Within r2SCAN+rVV10, a C atom (bonded to H, N and 2 C; C-N 1.44 Å, C-C 1.52 Å) of intact adsorbed SiH3(NiPr2) on pristine Ru(0001) (surface coverage 0.99 nm⁻²) (remark: at best metastable, as a reacted form is lower) is found to have a bond distance R(C–H) of 1.17 Å and a height relative to the topmost heavy atom of the surface before adsorption of 3.1 Å.
Within r2SCAN+rVV10, a C atom (bonded to 3 H and Si; C-Si 1.85 Å) of intact adsorbed SiMe2(NMe2)2 on clean α-Al2O3(0001) surface (surface coverage 0.73 nm⁻²) (remark: at best metastable, as a reacted form is lower) is found to have a bond distance R(C–H) of 1.09 Å and a height relative to the topmost heavy atom of the surface before adsorption of 2.6 Å.
A C atom (in C2H5S; bonded to 2 H, C and S) of the adsorbed product of the step OH* + EtSH → SEt* + H2O on hydroxylated bixbyite Y2O3(111), with 3.1 bridging OH per nm² (coverage 0.52 per nm²) was studied in r2SCAN+rVV10 (remark: the product may have lower forms), where its bond distance R(C–H) equals 1.09 Å, its d_C-C equals 1.52 Å, its bond distance R(C–S) equals 1.83 Å and its height relative to the topmost heavy atom of the surface before adsorption equals 2.3 Å.
A C atom (in C4H11O2Si; bonded to 3 H and O) of the adsorbed product of the step O-Si(nPr)(OMe)2* + H2O → O-Si(nPr)(OH)(OMe)* + MeOH (earlier: Si(nPr)(OMe)3 binds at O-H and loses OMe as MeOH) on a-SiO2 functionalized with OH at 4.1 groups/nm² (surface coverage 0.69 nm⁻²) was studied in r2SCAN+rVV10 (remark: one small patch, and a learned potential made the glass; the surface is metastable, as it has a lower form; the product may have lower forms), where its bond distance R(C–H) equals 1.09 Å, its bond distance R(C–O) equals 1.42 Å and its height relative to the topmost heavy atom of the surface before adsorption equals 2.5 Å.